DFT results

Formula & Symmetry & Functional & Optical dielectric constant (real part, 633 nm) & Dielectric loss factor ε″ at 633 nm wavelength \\
\hline
cubic RhAl$_{2}$ & Fd$\bar{3}$m & r2SCAN & 3.7 & 26 \\
orthorhombic titanium disilicide & Pnma & r2SCAN & 6.7 & 27 \\
monoclinic Y$_{3}$Ir$_{7}$Si$_{4}$ & C2/m & r2SCAN & 1.8 & 21 \\
tetragonal BaMg$_{9}$Au$_{2}$ & I4$_{1}$/amd & r2SCAN & -16 & 18 \\
rhombohedral WPd$_{2}$Au & R$\bar{3}$m & r2SCAN & -8.0 & 21 \\
orthorhombic Ba$_{3}$Ga$_{3}$Si$_{2}$ & Cmcm & r2SCAN & 5.6 & 14 \\
monoclinic ScTe$_{3}$ & P2$_{1}$/m & r2SCAN+rVV10 & 3.7 & 11 \\
YFeNiP2 & I-4m2 & r2SCAN & 1.3 & 15 \\
cubic Fe$_{3}$Rh & Fm$\bar{3}$m & r2SCAN & -6.2 & 26 \\
monoclinic Nb$_{4}$Pd & C2/m & r2SCAN & -13 & 31 \\
orthorhombic Y$_{2}$GaSi$_{2}$ & Immm & r2SCAN & 3.1 & 21 \\
orthorhombic La$_{6}$Ge$_{2}$Si & Immm & r2SCAN & -2.7 & 24 \\